First-principles data

At the PBEsol on HSE06 geometries level, interstitial H (charge -1; 2.5 Å into the Si from the interface; nearest its centre are H at 0.0 Å, Si at 1.6 Å and O at 2.3 Å) in a stack of Si(001)–SiO₂ interface model 2 (remark: atoms' shifts narrowly missed their lab check; one small model of the interface) shows an initial-state Si 2p XPS shift produced by the defect at a single atomic site 1.6 Å from its center of -0.86 eV, an initial-state O 1s XPS shift produced by the defect at a single atomic site 2.3 Å from its center of -0.80 eV, an initial-state O 1s XPS shift produced by the defect at a single atomic site 2.4 Å from its center of -0.33 eV, a defect-induced Si 2p XPS binding energy shift in the initial-state approximation for the one atom of the lower-valued of 2 types located 2.6 Å from the center of the defect of -0.67 eV, an initial-state Si 2p core-electron binding energy shift (ΔCEBE) induced by the defect on one atom lying 2.6 Å from its centre, the higher in value of 2 classes at that radius of -0.22 eV and a defect-induced Si 2p XPS binding energy shift in the initial-state approximation for the one atom of the lower-valued of 2 types located 2.8 Å from the center of the defect of -0.54 eV.